First-principles data

Formula	System	Functional	Remark	Emission width at 0 K (hole capture at charge -2) [eV]
monoclinic hafnium dioxide	vacancy–Sn complex (V_O–Sn_Hf), O sublattice position coordinated by 3 Hf atoms, mean separation 2.08 Å, total spin magnetization 1 μB (charge state -1), 0 μB (charge state -2)	HISS	the host also self-traps holes; such values missed their lab check	0.47